Computed values

wurtzite zinc oxide, Zn vacancy adjacent to a Si substitutional on Zn, ground-state configuration in each charge state
functional: HSE06
remark: its two charges lie on unlike sites or axes; not checked against measurements
thermodynamic transition level ε(+2/+1) relative to the valence band maximum at a hydrostatic volumetric strain of -1.5%: 0.037 eV
thermodynamic transition level ε(+2/+1) relative to the valence band maximum at a hydrostatic volumetric strain of +1.5%: 0.135 eV
defect level E(+2/+1) − E$_{v}$, (001) biaxial strain of -2%: 0.130 eV
defect level E(+2/+1) − E$_{v}$, (001) biaxial strain of +2%: 0.041 eV
defect level E(+2/+1) − E$_{v}$ in the most stable orientation, uniaxially stressed along [100] to -1% strain: 0.058 eV
defect level E(+2/+1) − E$_{v}$ in the most stable orientation, uniaxially stressed along [100] to +1% strain: 0.047 eV